At the r²SCAN ΔSCF on r²SCAN+rVV10 geometries level, a surface C atom (bonded to 3 H, and to O of the adsorbate; 1.4 Å above the adsorbate-free surface's top heavy atom) beside reacted O3 (turned into CH3O3 (with CH3 from the slab, on Si)) on low-cristobalite SiO2(101) with surface Si–CH3 species at an areal density of 4.9 nm⁻² (adsorption density 0.61 nm⁻²) (remark: its lab check passed, but had no case like this; other products may be lower) shows a C 1s core ionization energy (relative to the vacuum level of the surface with no adsorbate, calibrated using one experimental peak) of 291.71 eV.

At the RPBE ΔSCF on r²SCAN+rVV10 geometries level, a C atom (in C6H6N; bonded to H and 2 C, and to 2 W of the surface) of the adsorbed product of the step aniline → NHPh* + H* (aniline dissociates at a bond to H) on clean W(110) (adsorption density 0.88 nm⁻²) (remark: its lab check passed, but had no case like this; the product may have lower forms) shows a C 1s BE (vs. EF, one-point calibration to experiment) of 284.48 eV.

According to PBEsol ΔSCF on r²SCAN+rVV10 geometries, a C atom (bonded to 4 F) of intact adsorbed CF4 on monoclinic HfO2(-111) hydroxylated to 2.3 bridged and 2.3 terminal OH groups/nm² (adsorption density 0.76 nm⁻²) (remark: its lab check passed, but had no case like this; less sure, as electrons probably drifted into a level that the hole pulls down) has a C 1s core ionization energy (relative to the vacuum level of the surface with no adsorbate, calibrated using one experimental peak) of 300.54 eV.

According to r²SCAN ΔSCF on r²SCAN+rVV10 geometries, a C atom (bonded to 2 O and C) of intact adsorbed tBuCOOH on Mo(110) surface with a 1/2 ML (2×1) oxygen overlayer in threefold sites (adsorption density 0.89 nm⁻²) (remark: its lab check passed, but had no case like this) has a C 1s BE (vs. EF, one-point calibration to experiment) of 287.52 eV.

At the r²SCAN ΔSCF on r²SCAN+rVV10 geometries level, a C atom (in CO; bonded to O, and to Ru of the surface) of reacted CoCp(CO)2 (split into C6H5CoO (on Ru) and CO (on Ru)) on clean Ru(0001) (adsorption density 0.99 nm⁻²) (remark: its lab check passed, but had no case like this; other products may be lower) shows a C 1s BE (vs. EF, one-point calibration to experiment) of 285.63 eV.

According to HSE06 ΔSCF on r²SCAN+rVV10 geometries, a C atom (in C8H25N4Sn; bonded to 3 H and N; one of 8 alike) of reacted Sn(NMe2)4 (turned into C8H25N4Sn (with H from the slab, on Ga and O)) on amorphous InGaZnO4 with 6.9 OH per nm² (coverage 0.86 per nm²) (remark: its lab check passed, but had no case like this; one small patch, and a learned potential made the glass; the surface is metastable, as it has a lower form; other products may be lower) has a C 1s core ionization energy (relative to the vacuum level of the surface with no adsorbate, calibrated using one experimental peak) of 290.84 eV.

At the PBEsol ΔSCF on r²SCAN+rVV10 geometries level, a C atom (bonded to H and 2 N) of intact adsorbed imidazole on amorphous Al2O3 with 7.2 OH per nm² (coverage 0.90 per nm²) (remark: one small patch, and a learned potential made the glass; the surface is metastable, as it has a lower form) shows a C 1s core ionization energy (relative to the vacuum level of the surface with no adsorbate, calibrated using one experimental peak) of 292.41 eV.

According to r²SCAN ΔSCF on r²SCAN+rVV10 geometries, a C atom (in C3H7Cl2Si; bonded to 2 H and 2 C) of the adsorbed product of the step N-H* + Si(nPr)Cl3 → N-Si(nPr)Cl2* + HCl on β-Si3N4 (0001) facet functionalized with NH2 at 6.0/nm² and NH at 6.0/nm² (adsorption density 0.67 nm⁻²) (remark: its lab check passed, but had no case like this; the product may have lower forms) has a C 1s core ionization energy (relative to the vacuum level of the surface with no adsorbate, calibrated using one experimental peak) of 289.09 eV.